{"formula": "LiTi2Co2Rh4Sn3", "sg": "P-3m1", "case": "double counting: fixed, bands: pbesol, kelvin: 600", "xc": "PBEsol+DMFT at 600 K with a fixed double counting", "minimum of the magnetic-ion character at the VBM and at the CBM (DMFT, 0 if gapless or if the gap is set by a wide band) [%]": 0.00}
{"formula": "Sr3Tm2Si5", "sg": "P21/m", "xc": "r2SCAN", "remark": "4f moments left out; the magnetic order is undecided", "maximum local magnetic moment [μ_B]": 0.05, "μ_0M [T]": 0.01, "absolute spin polarisation at the Fermi level [%]": 2}